Computed values

Bi₂MgCrO₆ [P1̄]; r²SCAN+U (remark: has imaginary modes); most negative phonon frequency: -80 1/cm
Ag₃SbSe₄ [I4̄2m]; r²SCAN+rVV10 (remark: has imaginary modes); most negative phonon frequency: -17 1/cm
tetragonal ADA (NH₆AsO₄); r2SCAN (remark: has imaginary modes); most negative phonon frequency: -789 1/cm; phonon cutoff frequency: 3463 1/cm; highest LO phonon frequency at Γ: 3463 1/cm
W3Te4Se2 [P3m1]; r²SCAN+rVV10 (remark: has imaginary modes); most negative phonon frequency: -8 1/cm; phonon cutoff frequency: 293 1/cm
M-Nb₂O₅; r2SCAN (remark: has imaginary modes); most negative phonon frequency: -85 1/cm; phonon cutoff frequency: 1021 1/cm
Cs3FeSe3 [Cmce]; r²SCAN+rVV10 (remark: has imaginary modes); most negative phonon frequency: -9 1/cm; phonon cutoff frequency: 280 1/cm; highest LO phonon frequency at Γ: 280 1/cm
BiMoO₄ [Pnc2]; r²SCAN+U (remark: has imaginary modes); most negative phonon frequency: -28 1/cm; phonon cutoff frequency: 812 1/cm; highest LO phonon frequency at Γ: 773 1/cm
NbS₂ [R3̄m]; r²SCAN+rVV10 (remark: has imaginary modes); most negative phonon frequency: -92 1/cm; phonon cutoff frequency: 410 1/cm
Pb₅Zr₂Ti₃O₁₅ [Pmm2]; r2SCAN (remark: has imaginary modes); most negative phonon frequency: -42 1/cm; phonon cutoff frequency: 866 1/cm; highest LO phonon frequency at Γ: 818 1/cm
Rb₂ZrS₃ [Cmcm]; r²SCAN+rVV10 (remark: has imaginary modes); most negative phonon frequency: -29 1/cm; phonon cutoff frequency: 443 1/cm; highest LO phonon frequency at Γ: 443 1/cm
Mg₃B₇O₁₃S [I4̄c2]; r2SCAN (remark: has imaginary modes); most negative phonon frequency: -98 1/cm; phonon cutoff frequency: 1288 1/cm; highest LO phonon frequency at Γ: 1265 1/cm
BaSr₂FeO₅ [Immm]; r²SCAN+U (remark: has imaginary modes); most negative phonon frequency: -259 1/cm